Computed values

r²SCAN predicts that CoAl2 (P-3m1) (spins ferromagnetic) (remark: doubtful) has a heat of formation of -0.17 eV per atom.
r2SCAN+D3(BJ) predicts that anatase-type SnO2 (I41/amd) (remark: doubtful: it includes the strain energy of another functional's geometry) has a heat of formation of -1.91 eV per atom. In experiments on SnO2 (tetragonal, P42/mnm), the formation enthalpy is -577.63 kJ/mol (298 K).
PBEsol gives ScBi2TiO6 (R3) a heat of formation of -2.29 eV per atom.
PBEsol predicts that TeTiO4 (Cmmm) has a heat of formation of -1.93 eV per atom.
PET-OMAD-S (machine-learned potential) predicts that Sc4AlN5 (R-3m) has a heat of formation of -1.92 eV per atom.
TPSS gives Li2TaSbO6 (R3) (remark: doubtful: it includes the strain energy of another functional's geometry) a heat of formation of -2.23 eV per atom.
MACE-MPA-0 (machine-learned potential) gives MgGeSi2N4 (I-4) a heat of formation of -0.73 eV per atom.
MACE-MPA-0 (machine-learned potential) gives W3Pt2Al4 (C222) a heat of formation of -0.13 eV per atom.
PBE predicts that WMoS3Te (P3m1) (remark: doubtful: it includes the strain energy of another functional's geometry) has a heat of formation of -0.60 eV per atom.
PBE gives Al6N5P (P3m1) a heat of formation of -1.13 eV per atom.
r²SCAN gives PdPtPI (P3m1) a heat of formation of -0.11 eV per atom.
PBEsol gives TlSbS3 (Pnma) (remark: doubtful: it includes the strain energy of another functional's geometry) a heat of formation of -0.16 eV per atom.